{"formula": "clean (111) surface of aluminum", "case": "band of the skeletal bend at C bonded to Mo and O (mixed with the skeletal bend at Mo bonded to three Al and five C; the 4th highest in wavenumber of 4 such; one mode per cell) at the reacting site after the step Mo(CO)6 → Mo(CO)5* + CO*, computational cell 1.1 nm² in area", "xc": "r2SCAN+rVV10", "remark": "such values missed their lab check in r2SCAN+rVV10; the product may have lower forms", "harmonic wavenumber [cm-1]": 337}
{"formula": "hydroxylated α-cristobalite SiO2(101) (single silanols, 4.9 OH/nm²)", "case": "band of the Si-O stretch of O bonded to Hf and Si (one mode per cell) at the reacting site after the step Hf-O-H* + InMe3 → Hf-O-InMe2* + CH4 (earlier: HfCl4 binds at O-H and loses Cl as HCl, then H2O replaces the grafted group's Cl with OH, releasing HCl (three times)), computational cell 1.6 nm² in area", "xc": "rev-vdW-DF2", "remark": "such values missed their lab check in r2SCAN+rVV10; the product may have lower forms", "harmonic wavenumber [cm-1]": 1005}
{"formula": "(2×1)-reconstructed Si(100) surface with each dimer atom capped by a single H", "case": "band of the umbrella of CH3 bonded to C (4 modes per cell) at the reacting site after the step Si-H* + Ir(acac)3 → Si-Ir(acac)2* + Hacac, computational cell 1.2 nm² in area", "xc": "rev-vdW-DF2", "remark": "the product may have lower forms", "harmonic wavenumber (intensity-weighted mean) [cm-1]": 1342}
{"formula": "cubic yttrium oxide", "sg": "Ia-3", "case": "nitrogen dopant on an oxygen site neighboring a germanium dopant on an yttrium site (N(O)–Ge(Y)), charge +1, C1 symmetry, local vibrational mode: the 2nd highest of 4, mainly a stretch of Ge-N", "xc": "PBEsol at r2SCAN's lattice", "remark": "its lab check passed, but had no case like this", "harmonic wavenumber [cm-1]": 622}
{"formula": "wurtzite GaN", "sg": "P63mc", "case": "Sn on Ga's site next to interstitial N, charge 0, C1 but nearly Cs symmetry, local vibrational mode: the highest of 4", "xc": "r²SCAN", "harmonic wavenumber [cm-1]": 985, "harmonic wavenumber (¹⁵N in place of ¹⁴N at the defect's N) [cm-1]": 969, "harmonic wavenumber (¹⁵N in place of ¹⁴N at an N 1.57 Å from the defect's N) [cm-1]": 971}
{"formula": "InGaZnO4 (amorphous, surface OH: 6.9 nm⁻²)", "case": "band of the Ga-O stretch of O bonded to Ga and Si (mixed with the Si-O stretch of O bonded to Ga and Si; 2 modes per cell) at the reacting site after the step O-H* + O-SiH2(NHtBu)* → (O)2SiH2* + tBuNH2 (earlier: SiH2(NHtBu)2 binds at O-H and loses NHtBu as tBuNH2), computational cell 1.2 nm² in area", "xc": "r2SCAN+rVV10", "remark": "such values missed their lab check in r2SCAN+rVV10; one small patch, and a learned potential made the glass; the product may have lower forms", "harmonic wavenumber (intensity-weighted mean) [cm-1]": 543, "harmonic wavenumber with D in place of H [cm-1]": 509}
{"formula": "hydroxylated monoclinic HfO2(001), with 7.6 bridging OH per nm²", "case": "band of the bend of OH bonded to two Hf (mixed with the bend of OH bonded to three Hf; the 4th highest in wavenumber of 4 such; one mode per cell) at the reacting site after the step O-H* + HfCl4 → O-HfCl3* + HCl, 1.1 nm² cell", "xc": "GGA-PBEsol", "remark": "such values missed their lab check in r2SCAN+rVV10; the product may have lower forms; less sure, as it couples to atoms that were held", "harmonic wavenumber [cm-1]": 647}
{"formula": "CuAu-I ordered InGaAs2", "sg": "P-4m2", "case": "gallium vacancy neighboring a sulfur dopant on an arsenic site (V(Ga)–S(As)), In and Ga in alternate (001) planes (the real alloy is mostly random), charge -2, Cs symmetry, local vibrational mode: the 2nd highest of 2", "xc": "RPBE at r2SCAN's lattice", "harmonic wavenumber (64-site cell, one k-point) [cm-1]": 287}